Formula, Symmetry, Theory, Remark, Result
AlNi4Zr5, "P4/m, no. 83", EAM (force field), without LO-TO splitting, highest optical phonon frequency at Γ 280 1/cm
Ag2Mg2SrBa, "Cmcm, no. 63", LAK, -, mean density of states in a window of roughly ±0.4 eV centred on E_F 0.635 states/eV per atom